Calculations on Sn on Al's site in MgAl2O4 spinel (Fd-3m) with DD-RSH-CAM yield a nearest-neighbour Sn–O distance, charge state +1 of 2.02 Å, a distance of the Sn atom from the lattice site, charge +1 of 0.00 Å, a nearest-neighbour Sn–O distance, charge state -1 of 2.17 Å, a distance of the Sn atom from the lattice site, charge -1 of 0.24 Å, a nearest-neighbour Sn–O distance, charge state -3 of 2.31 Å and a distance of the Sn atom from the lattice site, charge -3 of 0.03 Å.